{"compound": "Sc3InN4(11-20) surface", "space_group": "R-3m, No. 166", "system": "8.0 Å thick layer", "method": "PET-MAD-S 1.6 (machine-learned potential)", "specific surface energy [J/m²]": 2.72}
{"compound": "δ-tungsten mononitride(11-20) surface", "space_group": "P-6m2, No. 187", "system": "8.5 Å thick layer", "method": "PBE", "remark": "doubtful: it includes the strain energy of another functional's geometry", "specific surface energy [J/m²]": 1.66}